[r2SCAN meta-GGA] LuVN2 [R-3m]: density = 9.64 g/cc, energy above the convex hull of competing phases = 143 meV/atom, cohesive energy per atom = 6.21 eV/atom, electronic density of states at the Fermi level N(EF) = 0.34 per eV per atom
[r2SCAN meta-GGA] magnesium dimolybdate [P-1]: bulk modulus K = 58 GPa
[r2SCAN meta-GGA] CrRuP [Pnma]: calculated electronic band gap = 0.12 eV
[AFQMC on cohesion (against r2SCAN)] barium diiodide [P42/mnm]: AFQMC correction to the cohesive energy = 0.04 eV/atom
[r2SCAN+rVV10] GeIr2O7 [P21/c]: ΔHf = -1.10 eV/atom
[r2SCAN+rVV10] ZnRuF7 [P-3]: mean atomic volume = 12.5 Å³/atom
[r2SCAN meta-GGA] Ge2SiO6 [P42/mnm]: ΔHf = -2.16 eV/atom
[r2SCAN meta-GGA] Li5SbSe [I41md], (111)-oriented surface: γ_surf = 0.46 J/m2